Computed values

Formula, Symmetry, Theory, Result
LiPa4O10, #87, r²SCAN, calculated band gap 0.00 eV
NbMnPt6, P4/mmm, r²SCAN, bulk modulus 245 GPa
KSbB2O6, #9, r²SCAN, elastic constant (C44) 62.0 GPa; elastic constant (C55) 87.1 GPa; elastic constant (C66) 38.5 GPa; elastic constant (C15) 27.1 GPa; elastic constant (C25) 23.9 GPa; elastic constant (C35) 1.6 GPa
Tl4MnI7, #11, r2SCAN+U+rVV10, states at Fermi level with spin-orbit coupling 0.25 per eV per atom
ordered RbI0.25Br0.75, #139, r2SCAN+rVV10, calculated least direct gap with spin-orbit coupling 4.36 eV
Rb2CdUSe4, #10, HSE, calculated band gap 2.39 eV
cubic germanium(II) sulfide, #225, r²SCAN, colour CIELAB (L*) 83; colour CIELAB (a*) 2; colour CIELAB (b*) -7; colour CIELAB (C*) 7
PtSi2, #58, r²SCAN, field gradient Vzz (Si) 4.25 ×10²¹ V/m²; field gradient's asymmetry (Si) 0.45
manganese(II) hexafluoroarsenate (Mn(AsF6)2), #122, r2SCAN+U, magnetic moment 0.00 μB per atom
AsP3, #6, r2SCAN with spin–orbit coupling, valence spin splitting 4 meV; conduction spin splitting 0.00 meV; conduction spin splitting coefficient α 0.19 eV Å
TaCoNiIr, #47, r²SCAN, "sizes of spin moments (with spin-orbit coupling, Ta) 0.17 μB; sizes of spin moments (with spin-orbit coupling, Co) 1.03 μB; sizes of spin moments (with spin-orbit coupling, Ni) 0.15 μB; net spin moment (with spin-orbit coupling) 0.88 μB per formula unit"
La4Ni3Cu, Pmm2, r²SCAN, reflectance (450 nm) 54 %; reflectance (550 nm) 57 %; reflectance (633 nm) 58 %; reflectance (650 nm) 58 %
Sr6P3O2, #139, r2SCAN+rVV10, plasma frequency 1.42 eV; rms Fermi velocity 1.99 ×10⁵ m/s; resistivity times mean free path 51.1 ×10⁻¹⁶ Ω m²; lowest plasma frequency 0.53 eV; highest plasma frequency 1.70 eV; resistivity times mean free path along best axis 36.0 ×10⁻¹⁶ Ω m²
Cr2RhWO8, #65, r2SCAN+U, magnetic moment 0.00 μB per atom
DMACuCl3 (C2H8Cl3CuN), #2, r2SCAN+rVV10, hole mass (along a) 6.9 m_e
Ti2CoRhBi2, #6, r2SCAN with spin–orbit coupling, valence spin splitting 0.00 meV; valence spin splitting coefficient α 0.09 eV Å; conduction spin splitting 15 meV; conduction spin splitting coefficient α 0.13 eV Å